bare Ru(0001), ordered monolayer of the alkyne C8H6 (R-C≡CH → RCC* + ½ H2, R = phenyl) | optB88-vdW on rev-vdW-DF2 geometries (remark: not checked against measurements; a small difference, which magnifies errors) | differential reaction energy per molecule from 3.17 to 3.97 molecules/nm² (negative = favorable): -2.8 eV | differential reaction energy per molecule from 3.97 to 4.54 molecules/nm² (negative = favorable): -1.9 eV
clean Cu2O(111) surface, ordered monolayer of the alcohol C10H5F17O (R-OH → RO* + H*, R = 1H,1H,2H,2H-perfluorodecyl, H* on a surface anion) | optB88-vdW on rev-vdW-DF2 geometries (remark: not checked against measurements; a non-stoichiometric surface may be more stable; a small difference, which magnifies errors; at one density or more, protons moved, so the layer isn't quite the equation's product; at one density or more, includes a rearrangement of the surface; at one density or more, the reference surface relaxed to a lower form) | differential reaction energy per molecule from 1.61 to 2.15 molecules/nm² (negative = favorable): -2.1 eV
amorphous Si3N4 surface with 4.3 NH2 nm⁻² and 4.3 NH nm⁻², inhibitor layer of hexanethiol (bound by HexSH → C6H13S* + H*, opening a bond of the surface), 1.16 nm² cell | HSE06-D3(BJ)//r²SCAN+rVV10 (remark: r2SCAN+rVV10 missed its lab check on layers' densities and losses; one patch of a glass that a learned potential made; sensitive to the site; the slab has a lower form; this layer may not form) | stepwise reaction energy per added molecule for a coverage increase from 0 to 0.9 molecules/nm²: -1.76 eV | stepwise reaction energy per added molecule for a coverage increase from 0.9 to 1.7 molecules/nm²: -1.18 eV | stepwise reaction energy per added molecule for a coverage increase from 1.7 to 2.6 molecules/nm²: -0.80 eV | stepwise reaction energy per added molecule for a coverage increase from 2.6 to 3.4 molecules/nm²: -0.12 eV
bare Mo(110), inhibitor layer of trimethoxy(propyl)silane (bound by Si(nPr)(OMe)3 → SiC5H13O2* + CH2O* + ½ H2), 1.54 nm² cell | optB88-vdW//r²SCAN+rVV10 (remark: r2SCAN+rVV10 missed its lab check on layers' densities and losses; its electronic state is in doubt; the first product reacted further) | stepwise reaction energy per added molecule for a coverage increase from 2 to 2.6 molecules/nm²: 0.91 eV